DFT results

RPBE run on lone Cu adatom on an Ag-doped Cu(100) surface (1/4 of top-layer sites substituted) (remark: the same calculation in r2SCAN+rVV10 missed its lab check on metal adatoms; the added element's arrangement is assumed) finished: adsorption energy from the free atom (negative if bound) = -2.356 eV